Computed values

formula, system, method, remark, result
near-interface V_Ga at Al₂O₃/Ga-terminated GaAs(001), "9.0 Å into the GaAs from interface 2, the lower cation-terminated (001) face of GaAs against Al2O3, at a site bonded to 4 As", HSE06, one site in one model; a metastable level; the defect moves or rebonds away from this site; not converged with the cell's size; this method missed its lab check; includes rebonding, "Franck–Condon (vertical) charge transition level, 0 → +1, above the GaAs valence band edge 0.43 eV; Franck-Condon relaxation energy in charge state +1 after the vertical transition from 0 0.48 eV; configuration coordinate displacement ΔQ for the +1/0 transition 11.3 amu^½ Å"
near-interfacial O vacancy in the HfO₂/GaAs(001) heterostructure (Ga-terminated substrate), "2.3 Å into the amorphous HfO2 from interface 2, the lower cation-terminated (001) face of GaAs against HfO2, at a site bonded to 3 Hf", HSE06, one site in one model; one charge is only metastable; the defect moves or rebonds away from this site; a charge may be bound only by the small cell; this method missed its lab check; includes rebonding, "Franck–Condon (vertical) charge transition level, 0 → +1, above the GaAs valence band edge 0.35 eV; configuration coordinate displacement ΔQ for the +1/0 transition 22.0 amu^½ Å"